[LDA] TaW2Mo (Pmmm): formation energy per atom = -0.11 eV/atom
[r2SCAN] CaAg4PSb (R3m) (remark: doubtful: it includes the strain energy of another functional's geometry): formation energy per atom = -0.28 eV/atom
[PBE] ordered LiTa0.5Nb0.5O3 (R-3) (remark: doubtful: it includes the strain energy of another functional's geometry): formation energy per atom = -2.61 eV/atom
[r2SCAN+rVV10] VPt2Se6 (P-3m1) (remark: doubtful: it includes the strain energy of another functional's geometry): formation energy per atom = -0.56 eV/atom
[PET-OMat-S (machine-learned potential)] WTaSe4 (P-6m2) (remark: doubtful: it includes the strain energy of another functional's geometry): formation energy per atom = -0.66 eV/atom
[rVV10] HfPtSe2Te2 (P2/m): formation energy per atom = -0.61 eV/atom
[PBEsol] NiMo2 (P-3m1): formation energy per atom = 0.26 eV/atom
[PBEsol] ordered Ge0.25Sn0.5Si0.25O2 (Cmm2): formation energy per atom = -1.97 eV/atom